## RuCu [Pmma]
AM05 results
remark: doubtful
DOS near EF (about ±0.2 eV): 0.948 states/eV per atom
mean magnitude of the group velocity on the Fermi surface: 2.973 10⁵ m/s